- a-HfO₂ with an OH site density of 6.7 sites/nm², tetrakis(dimethylamido)hafnium adsorbed on a full inhibitor layer of acetic acid (bound by AcOH + OH* → C2H3O2* + H2O; 6.7 per nm²), 1.19 nm² surface unit cell: ωB97M-V//r²SCAN+rVV10 (remark: not checked against measurements; one patch of a glass that a learned potential made) molecular adsorption energy (negative if bound) -1.14 eV
- single W adatom on Ir(1 ML, pseudomorphic)/Ru(0001): r²SCAN+rVV10 (remark: the added element's arrangement is assumed) nearest Ir neighbor distance at the minimum-energy binding site 2.34 Å, z_ad − z_top(clean) at the lowest-energy site 1.77 Å, Bader partial charge at the energetically preferred site 0.83 e, adatom local spin magnetic moment, magnitude, by Hirshfeld analysis at the energetically most favorable site 0.00 μ_B, relative energy of the hcp site with respect to the fcc site -0.273 eV
- diamond cubic Si, C_Si–Cᵢ center, charge -1, spin 1/2, about C2v symmetry, nucleus: Si with 4 Si at 2.35 to 2.36 Å, 9.24 Å from the atom with the most spin, mean of 4 alike: DD-PBE0 on HSE06 geometries N↑ − N↓ in the atom's Voronoi cell 0.002 electrons
- NH₂- and NH-covered beta-phase Si₃N₄(0001) (6.0 and 6.0 per nm², respectively), I atom (bonded to Hf; accepting 2 H bonds from N; one of 4 alike) of intact adsorbed HfI4, adsorbed at an areal density of 0.67/nm²: HSE06 ΔSCF on r²SCAN+rVV10 geometries (remark: its lab check passed, but had no case like this) I 3d5/2 core-electron binding energy (CEBE) from the adsorbate-free substrate's vacuum level on a scale anchored to one measured line 623.44 eV